RPBE//r2SCAN+rVV10 run on otherwise adsorbate-free Ge(001)-(2×1), reaction BH2* → BH* + H* (decomposition of an adsorbed fragment; the group's H moves to a surface Ge atom that is two bonds from its site, and its B atom bonds to a surface Sn atom that is bonded to its site) at the two atoms of one dimer (Ge-BH2 and Sn-H), 2.56 nm² slab cell (remark: r2SCAN+rVV10 missed its lab check on barriers; the surface rearranged as it relaxed) finished: activation barrier = 1.76 eV, reverse barrier = 0.77 eV
optB88-vdW//r2SCAN+rVV10 run on a-TiO2 with a surface OH coverage of 4.1 per nm², reaction O-H* + MoCp2H2 → O-MoH2(C5H5)* + CpH (MoCp2H2 = bis(cyclopentadienyl)dihydridomolybdenum), lateral cell area: 1.46 nm² (remark: r2SCAN+rVV10 missed its lab check on barriers; a lower path may exist; one patch of a glass that a learned potential made) finished: activation barrier (from the adsorbed state) = 1.30 eV, transition-state energy (relative to the separated reactants) = -0.20 eV
r2SCAN+rVV10 run on otherwise adsorbate-free Si(001)-(2×1), reaction GeH2* → GeH* + H* (decomposition of an adsorbed fragment; the group's H moves to a surface Si atom that is two bonds from its site) bridging the two atoms of one dimer (Si and Si), 2.36 nm² slab cell (remark: this method missed its lab check on barriers; the path was followed in a higher electronic state) finished: activation barrier = 0.79 eV, reverse barrier = 1.17 eV
RPBE//r2SCAN+rVV10 run on otherwise H-terminated Si0.25Ge0.75(001)-(2×1), coherently strained to Si (−3.0% strain), reaction Cl* + H* → HCl(g) (recombinative desorption) at the two atoms of one dimer (Si-Cl and Si-H), 2.36 nm² slab cell (remark: r2SCAN+rVV10 missed its lab check on barriers; no saddle was found; one random arrangement of the alloy) finished: activation barrier = 2.38 eV
rev-vdW-DF2//r2SCAN+rVV10 run on otherwise H-terminated Si(110), reaction Cl* + H* → HCl(g) (recombinative desorption) at two top atoms that surface each other across a trough (Si-Cl and Ge-H), 1.25 nm² slab cell (remark: r2SCAN+rVV10 missed its lab check on barriers) finished: activation barrier = 2.45 eV, reverse barrier (from the adsorbed products) = -0.08 eV, overall barrier (largest rise from any state to a later one, desorption included) = 2.75 eV
rev-vdW-DF2//r2SCAN+rVV10 run on GaN(0001):H, reaction CH3(g) + H* → CH4(g) (abstraction by a radical) at a surface Ga atom, fractional H surface coverage 0.75, slab supercell with 1.05 nm² surface area per side (remark: r2SCAN+rVV10 missed its lab check on barriers) finished: activation barrier (from the adsorbed state) = 0.73 eV, transition-state energy (relative to the separated reactants) = -0.20 eV, reverse barrier (from the adsorbed products) = 1.35 eV
r2SCAN+rVV10 run on a-SiO2 with a surface OH coverage of 4.1 per nm², reaction C3H9OSi* + H* → C3H10OSi at a full inhibitor layer of (diethylamino)trimethylsilane (bound by SiMe3(NEt2) + H* → SiC3H9* + C4H11N; 2.8 per nm²), lateral cell area: 1.45 nm² (remark: this method missed its lab check on layers' densities and losses; a lower path may exist; an unconfirmed saddle; one patch of a glass that a learned potential made; the slab has a lower form) finished: activation barrier = 1.49 eV
HSE06-D3(BJ)//r2SCAN+rVV10 run on a-HfO2 with a surface OH coverage of 6.7 per nm², reaction Hf(NEtMe)4 → HfC12H32N4(H)* (in which the surface's O-H bond parts, with what it took from the surface in brackets; Hf(NEtMe)4 = tetrakis(ethylmethylamido)hafnium) at a full inhibitor layer of acetic acid (bound by AcOH + OH* → C2H3O2* + H2O; 6.7 per nm²), less one molecule per cell,, lateral cell area: 1.19 nm² (remark: not checked against measurements; crowded by its periodic images; one patch of a glass that a learned potential made) finished: activation barrier (from the adsorbed state) = 0.96 eV
HSE06-D3(BJ)//r2SCAN+rVV10 run on (111)-oriented bixbyite In2O3 with a clean surface, ligand transfer O* + BBr3 → O-BBr2* + Br*, which hands Br to a top In atom (originally bonded to 5 O), lateral cell area of 1.78 nm² (remark: not checked against measurements; a higher saddle may lie on the way; the barrier may be largely the molecule's release from another site; the ligand ends on another atom; the saddle covers only a later part of the step) finished: activation barrier (from the adsorbed state) = 1.03 eV, transition-state energy (relative to the separated reactants) = -2.09 eV
rev-vdW-DF2//r2SCAN+rVV10 run on bare TiN(100), reaction Et2S → C2H5S* + C2H5* (Et2S = diethyl sulfide), 1.16 nm² cell (remark: r2SCAN+rVV10 missed its lab check on barriers) finished: activation barrier (from the adsorbed state) = 1.16 eV, transition-state energy (relative to the separated reactants) = 0.22 eV
r2SCAN+rVV10 run on clean (0001) facet of Ru, reaction EtI → I* + C2H5* (EtI = iodoethane), lateral cell area: 1.01 nm² (remark: this method missed its lab check on barriers) finished: activation barrier (from the adsorbed state) = 0.15 eV, transition-state energy (relative to the separated reactants) = -1.47 eV
r2SCAN+rVV10 run on model native oxide of Cu: Cu2O(100), bridging OH coverage 5.6 per nm², reaction AlMe3 → AlMe2* + Me* (AlMe3 = trimethylaluminium), lateral cell area: 1.43 nm² (remark: this method missed its lab check on barriers; the saddle covers only part of the step) finished: activation barrier (from the adsorbed state) = 1.04 eV, transition-state energy (relative to the separated reactants) = -0.39 eV